Calculated properties

According to r2SCAN+rVV10, a Mo atom (bonded to 5 Cl, and to Al of the surface) of intact adsorbed MoCl5 on clean (110) surface of RuAl (coverage 1.00 per nm²) (remark: at best metastable, as a reacted form is lower) has a min. Mo-Cl bond distance of 2.35 angstrom, a distance from Mo to its farthest bonded Cl neighbor of 2.45 angstrom, a r(Mo_ads–Al_surf) of 2.58 angstrom and a vertical distance above the highest heavy atom of the adsorbate-free surface of 2.3 angstrom.
At the transition-state theory on optB88-vdW//r2SCAN+rVV10 level, the reaction N-H* + MoO2Cl2 → N-MoO2Cl* + HCl at a full inhibitor layer of CF3C2H4SH (bound by CF3C2H4SH + NH2* → C3H4SF3* + NH3; 3.4 per nm²) on amorphous Si3N4, surface groups: 4.3 NH2/nm² + 4.3 NH/nm² (1.16 nm² cell, gas at 10 Pa) (remark: not checked against measurements; an unconfirmed saddle; its edge-sharing tetrahedra may be unusually reactive; one patch of a glass that a learned potential made; the slab has a lower form; with estimated vibrations) shows a log10 of the forward rate constant from the adsorbed state (s⁻¹) at 400 °C of 1.0.
At the r²SCAN level, an O atom (bonded to 2 Ga and 2 Zn; 3.18 Å from the defect) at interstitial H (charge -1; as H on metal; nearest metals Ga at 1.7 Å, Ga at 2.0 Å, Ga at 2.5 Å, Zn at 2.9 Å and Ga at 3.1 Å) in amorphous GaZnO_x (Ga/Zn = 5/1) (remark: such values missed their lab check; a learned potential made the glass; usually not the lowest form at this charge) shows a ¹⁷O quadrupolar coupling constant C_Q of -4.50 MHz and a quadrupolar asymmetry parameter ηQ of 0.24.
According to r²SCAN, a Zn atom (bonded to 4 O at 1.90 to 2.08 Å) in amorphous InGaZnO4 generated with a cooling rate of 270 K/ps (defect-free, quenched sample 6) (remark: such values missed their lab check; a learned potential made the glass; the sign means little, as η is near 1) has a ⁶⁷Zn NMR quadrupolar coupling parameter C_Q of 28.4 MHz and a quadrupolar asymmetry parameter ηQ of 0.94.
According to r2SCAN+rVV10, the reaction SiH3CH3(g) → SiH2CH3* + H* (dissociative adsorption) at two neighbouring top atoms (bare Si and bare Si) on H/Si(111) surface, H-covered everywhere but the reaction site (1.15 nm² cell) (remark: not checked against measurements) has an adsorption energy before reaction, E(adsorbed) − E(separated) of -0.27 eV and an overall reaction energy, from the separated reactants to the product of -2.51 eV.
At the HSE level, the Na_Hf defect in m-hafnium oxide (with the pure elements as reservoirs) (remark: a hybrid suits this metal reservoir poorly; not checked against measurements) shows a formation energy with the Fermi level at midgap of 7.74 eV, a thermodynamically stable charge state at EF = E_VBM + Eg/2 of -3 e, an energy of formation for net charge +1 with the electron chemical potential at the VBM of 10.89 eV, an energy of formation for net charge 0 with the electron chemical potential at the VBM of 11.57 eV, an energy of formation for net charge -1 with the electron chemical potential at the VBM of 13.02 eV and an energy of formation for net charge -3 with the electron chemical potential at the VBM of 16.26 eV.
At the LAK on r2SCAN geometries level, a Zn atom (bonded to 4 O at 1.90 to 2.06 Å) (the higher in coupling of 2 such) in amorphous In-Ga-Zn oxide (In:Ga:Zn = 1:1:4) (defect-free, quenched sample 2) (remark: such values missed their lab check; a learned potential made the glass) shows a ⁶⁷Zn NMR quadrupolar coupling parameter C_Q of 19.6 MHz.
At the transition-state theory on rev-vdW-DF2 level, Co/β-Mo2N(001) (single adatom, clean surface) (remark: the same calculation in r2SCAN+rVV10 missed its lab check on barriers) shows a Γ_hop per path in the easiest direction at 25 °C of 0.00058 s⁻¹, a Γ_hop per path in the easiest direction at 100 °C of 0.84 s⁻¹, a Γ_hop per path in the easiest direction at 250 °C of 3400 s⁻¹ and a Γ_hop per path in the easiest direction at 400 °C of 330000 s⁻¹.